First-principles data

At the r2SCAN+rVV10 level, the band of the bend of GeH bonded to Ge and two Si (2 modes per cell) at the reacting site after the step Si2H6(g) → Si2H5* + H* (at two bonded surface atoms (bare Ge and bare Ge)) on otherwise hydrogen-covered silicon (110) face (1.3 nm² cell) (remark: the product may have lower forms) shows an intensity-weighted average harmonic wavenumber of 579 cm^-1 and a harmonic wavenumber with deuterium substituted for hydrogen of 414 cm^-1.

According to r2SCAN-D4//ωB97X-D3(BJ), the gas-phase dissociation NtBu → tBu + N (parent molecule: tert-butylnitrene) (remark: not checked against measurements) has a bond dissociation energy (BDE) at 0 K of 2.95 eV.

According to PBE0-D3(BJ)//ωB97X-D3(BJ), the gas-phase ion-pair formation e⁻ + ScCl2(OiPr) → ScCl(OiPr)⁺ + Cl⁻ + e⁻ (remark: not checked against measurements) has a thermodynamic energy threshold E_thr at 0 K of 7.88 eV.

At the r2SCAN with semicore states level, an O atom (bonded to 4 Zn at 1.92 to 2.02 Å) (the higher in coupling of 2 such) in amorphous In-Zn oxide (In:Zn = 1:5) (defect-free, quenched sample 2) (remark: such values missed their lab check; a learned potential made the glass) shows a ¹⁷O NMR quadrupolar coupling parameter C_Q of 1.69 MHz.